With HSE06, we obtain for CsBi2F7 (Cmmm) (-0.75% uniaxial strain along [001]) a calculated smallest direct gap of 4.934 eV, an energy relative to the unstrained cell of 0.472 meV/atom and a uniaxial stress, positive in tension of -1.008 GPa.

With DSH, we obtain for C6Br4O6Ru2 (C2/m) a calculated smallest direct gap of 5.336 eV.